First-principles data

Calculations on w-Ga<sub>0.75</sub>Sc<sub>0.25</sub>N:Y with Y at 4.17% of cation sites (unstressed single-domain crystal, disorder represented by a single Ga<sub>34</sub>Sc<sub>12</sub>Y<sub>2</sub>N<sub>48</sub> quasirandom cell) with HSE (remark: not checked against measurements) yield a piezoelectric constant e33 of 1.64 C/m², a piezoelectric constant e31 of -0.51 C/m², a piezoelectric constant e15 of -0.27 C/m² and a piezoelectric constant e31,f of a clamped film of -1.29 C/m².